First-principles data

| compound | space group | theory | calculated smallest direct gap [eV] | calculated energy gap including spin-orbit interaction [eV] | calculated SOC-corrected minimum direct gap [eV] |
|---|---|---|---|---|---|
| LaInWO6 | P-31c | HSE06 | 4.22 | 4.11 | 4.16 |